First-principles data

Within r²SCAN on HSE06 geometries, a pair made of a Sr dopant on a Hf site and a Sr dopant on a Hf site in polar orthorhombic hafnium oxide (Pca21, No. 29) (charge 0, spin 1, about C1 symmetry, nucleus: O with 3 Hf at 2.12 to 2.22 Å and 1 O at 2.23 Å, 5.15 Å from the atom with the most spin) (remark: the electron may be partly the host's own) is found to have an oxygen-17 quadrupole coupling constant (QCC) of -5.67 MHz and an atomic spin population (Voronoi partitioning) of 0.437 electrons. Within r²SCAN on HSE06 geometries, a pair made of a F dopant on an O site and a C dopant on an Al site in sapphire (alumina) (charge +1, spin 1/2, about C1 symmetry, nucleus: O with 1 C at 1.39 Å and 3 Al at 1.97 to 2.16 Å, 1.39 Å from the atom with the most spin) is found to have an oxygen-17 quadrupole coupling constant (QCC) of -9.16 MHz and an atomic spin population (Voronoi partitioning) of 0.065 electrons. Within r²SCAN on HSE06 geometries, a pair made of a Hf dopant on a Zr site and a Ga dopant on a Zr site in monoclinic zirconia (P21/c, No. 14) (charge 0, spin 1/2, about C1 symmetry, nucleus: O with 1 Ga at 1.91 Å and 2 Zr at 2.03 to 2.15 Å, 2.74 Å from the atom with the most spin) (remark: a lower, rearranged state exists) is found to have an oxygen-17 quadrupole coupling constant (QCC) of -2.05 MHz and an atomic spin population (Voronoi partitioning) of 0.030 electrons.